{"formula": "a-InGaZnO4 at a low density of 5.53 g/cm³", "case": "O atom (bonded to 1 Ga and 3 Zn; 3.75 Å from the defect) at interstitial H (charge -1; as a hydroxyl; nearest metals Ga at 2.4 Å, Zn at 2.5 Å, In at 3.1 Å, Ga at 3.4 Å and Zn at 3.6 Å)", "xc": "LAK on r2SCAN geometries", "remark": "such values missed their lab check; a learned potential made the glass; metals trap two of the electrons, and in HSE06 such forms are almost never as stable as charge +1; includes a lasting rearrangement of the glass", "C_Q(¹⁷O) [MHz]": -2.21}